Cl6CoCuRb2 (space group I4/mmm, #139) by r2SCAN+rVV10 → volume 23 Å³ per atom
IrRh2Sn3Zr3 (space group P-62m, #189) by r2SCAN meta-GGA → density 9.89 g/cm³, energy above competing phases 32 meV/atom, cohesive energy 5.80 eV/atom, states at Fermi level 0.17 per eV per atom
Li2SrTe2 (space group P-3m1, #164) by r2SCAN+rVV10 → theoretical least direct gap 3.50 eV
Cd4GdLi4 (space group I4/mmm, #139) by r2SCAN meta-GGA → bulk modulus 33 GPa